We ran r2SCANh on sphalerite-type cuprous fluoride and found that its calculated band gap Eg is 0.0 eV.